| Formula | Space group | Case | Theory | Result |
|---|---|---|---|---|
| Au4AgZn2Al | R-3m | neutral Au vacancy (8-fold site), 32-atom cell | DFT-r2SCAN | electronic density of states near the Fermi level (within about 0.4 eV) 0.266 states/eV per atom |
| Ta5Mn4Rh | P4/mmm | (110) slab, 8.5 Å thick layer | DFT-r2SCAN | avg. NN distance rNN 2.549 Å; distance between the top and bottom atomic planes of the slab 6.642 Å; min. internuclear distance 2.412 Å |
| Pd12CuSn3 | P4/mmm | gallium on the tin site (site 1 of 2), sublattice concentration 1/6 | DFT-r2SCAN | lattice parameter a 3.981 Å; c 15.55 Å; average bond length at the dopant site (12 nearest neighbors) 2.786 Å; relative change in volume per atom -1.082 % |
| La2NiPtPd4B | I4mm | - | DFT-r2SCAN | cell volume per atom 17.1 Å³/atom |
| TaNi6Cu5 | P2/m | (001) surface, 18.4 Å film | DFT-r2SCAN | surface energy per unit area 1.84 J/m^2 |
| Ni2ZnAl2 | P-3m1 | (0001) slab, 14.6 Å thick layer | DFT-PBEsol | electronic density of states near the Fermi level (within about 0.2 eV) 0.481 states/eV per atom |
| Sr3Ta2O8 | R-3m | neutral oxygen vacancy defect (2-fold site), pure-element reservoirs, 52-atom supercell | r²SCAN+rVV10 | formation energy 5.81 eV |
| RbCoBiCl6 | P312 | - | DFT-PBEsol | highest spin magnetic moment among all atomic sites 2.461 μB; C11 35.19 GPa; C12 19.60 GPa; C13 11.36 GPa; C33 14.95 GPa; C44 -14.08 GPa |
| Y4Ir2Pd | R-3m | - | DFT-PBEsol | lowest q = 0 optical phonon frequency ν_opt (minus sign if imaginary) 73.00 cm^-1 |
| Ca2Pt3AlGe4 | P-4m2 | neutral platinum vacancy defect (8-fold site), pure-element reservoirs, 30-atom supercell | MACE-MPA-0 (machine-learned potential) | formation energy 1.93 eV |
| LaPd4Sn2 | I4/mcm | - | PET-OMat-S (machine-learned potential) | cell volume per atom 20.4 Å³/atom |
| Al2PAs | P21/m | - | DFT-HSE06 | theoretical band gap 1.00 eV |
| W2TiSiC4 | P3m1 | (11-20) surface, 8.0 Å film | optB86b-vdW | valence band maximum below the vacuum level 4.67 eV |
| LaRuIrB2 | I-4m2 | (100) slab, 7.8 Å thick layer | SG4 | electronic density of states near the Fermi level (within about 0.2 eV) 0.510 states/eV per atom |
| NaGeSb | P6_3mc | (10-10) slab, 3.5 Å thick layer | DFT-PBEsol | electron affinity (EA) 4.07 eV |
| Hf4C2AsSe | P-6m2 | (11-20) surface, 8.5 Å film | rev-vdW-DF2 | electronic density of states near the Fermi level (within about 0.2 eV) 0.462 states/eV per atom |